Computed values

crystal  symmetry  case  functional  remark  result
Ca4YIn5(1 1 0) surface  P4/mmm  5.4 Å film  HISS  -  work function Φ 3.29 eV
BaLaTe2(10-10) surface  R-3m  6.7 Å film  hybrid DFT (HSE06)  -  calculated E_gap 0.00 eV
FrRb3Se2  P-4m2  neutral vacancy on the Fr sublattice (V(Fr)), 24-atom cell  DFT (r2SCAN)  -  mean radial shift ⟨Δr⟩ of the defect's first neighbours (negative if inward) 0.074 angstrom; maximum host-atom displacement 0.291 angstrom
K3PtH5  P4/mbm  Fe substituting for Pt (Fe(Pt)), 1 in 4  hybrid DFT (HSE06)  -  calculated largest energy gap near the Fermi level 3.132 eV; calculated HOMO-LUMO energy gap ΔEHL 3.132 eV; cell spin magnetic moment 2 Bohr magnetons; maximum atom-resolved spin moment 2.038 Bohr magnetons
SrCaNi3(11-20) surface  P3m1  8.0 Å film  DFT (r2SCAN)  -  DOS near EF (about ±0.2 eV) 1.103 states/eV per atom
NbTi2Si2C5  P3m1  Ge substituting for C (Ge(C)) (next to 3 Si and 1 Ti), 1 in 15  MACE-MPA-0 (machine-learned potential)  -  substitution energy E_sub 1.17 eV
LuVO4 (lutetium vanadate)  C2/c  Pt substituting for Lu (Pt(Lu)), 1 in 4  hybrid DFT (HSE06)  -  substitution energy E_sub 11.35 eV
ScTiCo2  Fm-3m  (110) surface, 8.5 Å film  optPBE-vdW  doubtful: it includes the strain energy of another functional's geometry  specific surface energy 1.67 J/m^2